Simulation summary

compound; functional; remark; result
Ag2F (01-11) grown on cubic HfO2 (111); r2SCAN+rVV10; this method failed a lab check: work of separation; work of separation (WoS) 1.17 J m-2
a-Al2O3 with a largely disordered BaLu metal gate, with 7 interfacial O atoms per nm²; r²SCAN; "a learned potential made the glass; this method failed its lab check"; effective workfunction Φ_eff 2.938 eV
trigonal La2O3 (0001) grown on Sr2NI (0001); r2SCAN+rVV10; -; "work of separation (WoS) 0.30 J m-2; smallest cross-interface atomic separation 3.45 Å; interface dipole barrier 0.16 eV"
MoSi2 (001) grown on SrSnO3 (001); r2SCAN+rVV10; -; "smallest cross-interface atomic separation 1.61 Å; interface dipole barrier 0.55 eV"
Pmn21 Cu2MgSiSe4(110) on Pmc21 AlInN2(010) [wurtzite (10-10)]; r2SCAN+rVV10; -; "work of separation (WoS) 0.86 J m-2; smallest cross-interface atomic separation 1.87 Å; interface dipole barrier 0.14 eV"
SiGe (110) grown on Y2O3 (110); r2SCAN+rVV10; -; "work of separation (WoS) 1.87 J m-2; smallest cross-interface atomic separation 1.68 Å; interface dipole barrier 2.57 eV"
Ir (110) grown on TmNiSb (110); r2SCAN+rVV10; -; "smallest cross-interface atomic separation 2.45 Å; interface dipole barrier 1.36 eV"
ZnGeAs2 (110) grown on Si (110); r2SCAN+rVV10 with HSE06 band edges; not checked against measurements; "valence band lineup (ZnGeAs2 measured from Si) 0.23 eV; conduction band lineup (ZnGeAs2 measured from Si) 0.13 eV"
AlAs–Cd0.25Mg0.75S0.9375Te0.0625 heterointerface, strained to GaAs (110); HSE06 + spin-orbit coupling; this method failed a lab check: barrier for electrons; conduction band lineup (Cd0.25Mg0.75S0.9375Te0.0625 measured from AlAs) -0.163 eV
Tl in the Ag matrix; r²SCAN; -; "change in stacking fault energy per unit solute concentration -1.206 mJ/m² per at.%; stacking fault energy (SFE) of the pure host 18.212 mJ/m²; solute misfit volume 7.466 Å^3"
Zr3GeO8 (103) contacted by Fe (110); r2SCAN+rVV10 with HSE06 band edges; this method failed a lab check: a barrier's change between two metals on one substrate; "Ec − EF at the interface 1.50 eV; EF − Ev at the interface 4.21 eV"
Ir(001) on Zr-ended SrZrO3(101) (orthorhombic perovskite structure); r2SCAN+rVV10; -; interfacial distance 2.07 Å
a-ZrO2 with an AuNi metal gate; r2SCAN with HSE06 band edges; "a learned potential made the glass; doubtful"; EF − Ev at the interface 3.307 eV
a-Al2O3 with a crystalline W3ZrN4 metal gate, with 2 interfacial O atoms per nm²; r²SCAN; "a learned potential made the glass; this method failed its lab check"; effective workfunction Φ_eff 5.356 eV
ZrSe3 (001) grown on InSb (110); r2SCAN+rVV10; -; "work of separation (WoS) 0.20 J m-2; smallest cross-interface atomic separation 2.70 Å; interface dipole barrier 0.94 eV"
La2O2Se (0001) grown on cubic GeTe (111); r2SCAN+rVV10 with HSE06 band edges; -; "valence band lineup (La2O2Se measured from GeTe) -2.03 eV; conduction band lineup (La2O2Se measured from GeTe) 0.95 eV"
cubic PbTiO3 (110) grown on InGaN2 (100) [wurtzite (11-20)]; r2SCAN+rVV10; -; "work of separation (WoS) 1.60 J m-2; smallest cross-interface atomic separation 1.88 Å; interface dipole barrier -1.58 eV"
Al0.75Ga0.25As–GaAs0.5P0.5 heterointerface, strained to GaAs (001); HSE06 + spin-orbit coupling; -; "conduction band lineup (GaAs0.5P0.5 measured from Al0.75Ga0.25As) 0.058 eV; valence band lineup (Al0.75Ga0.25As measured from GaAs0.5P0.5) -0.285 eV; theoretical band gap Eg of Al0.75Ga0.25As 1.961 eV; theoretical band gap Eg of GaAs0.5P0.5 1.734 eV"
Ca3SnO (110) grown on Si2N2O (110); r2SCAN+rVV10 with HSE06 band edges; -; "valence band lineup (Ca3SnO measured from Si2N2O) 3.43 eV; conduction band lineup (Ca3SnO measured from Si2N2O) -2.98 eV"
HfSe2 monolayer/Ir (110); r2SCAN+rVV10 with HSE06 band edges; "the sheet didn't stay whole; this method failed a lab check: a barrier's change between two contacts, against spectra"; "Ec − EF at the interface 0.524 eV; EF − Ev at the interface 0.612 eV"
a-Lu0.7Y0.3O1.29N0.14/GaN heterojunction; r2SCAN with hybrid band edges; a learned potential made the glass; valence-band offset ΔEv (barrier for holes from GaN into Lu0.7Y0.3O1.29N0.14) 0.019 eV
MgS (100) grown on hexagonal BN (0001); r2SCAN+rVV10; -; "work of separation (WoS) 0.32 J m-2; smallest cross-interface atomic separation 3.49 Å; interface dipole barrier 0.24 eV"
ZnSnP2 (101) grown on CuGaSe2 (101), lattice match 2; r2SCAN+rVV10 with HSE06 band edges; this method missed its lab check; "valence band lineup (ZnSnP2 measured from CuGaSe2) 0.27 eV; conduction band lineup (ZnSnP2 measured from CuGaSe2) 0.62 eV"
Imm2 Cu2GeTe3(010) on P-4m2 InGaSb2(001) [zincblende (100)]; r2SCAN+rVV10; this method failed a lab check: work of separation; work of separation (WoS) 0.57 J m-2